DFT results

W3MoSe8 (space group P-6m2), As substituting for Se (site 1 of 4), 1 in 24 by PBE+D3(BJ) (remark: doubtful) -> net spin magnetic moment per cell 0.224 μB, maximum site-projected spin moment 0.033 μB
Au3AsS3 (space group R3c), Sb substituting for As, 1 in 4 by PET-OMat-S (machine-learned potential) -> ΔE_sub -0.38 eV
MgCd2ZnTe3Se (space group P1) by MACE-MPA-0 (machine-learned potential) -> bulk modulus B 39 GPa
ordered Hf0.5Zr0.5S2 (space group C2/m) by rev-vdW-DF2 -> theoretical lowest direct bandgap 0.908 eV